Task: estimate the DFT-r2SCAN result for BaNiSn3 intermetallic in I4mm, No. 107.
Answer: phonon energy below which half of the resistivity at 77 K lies 11 meV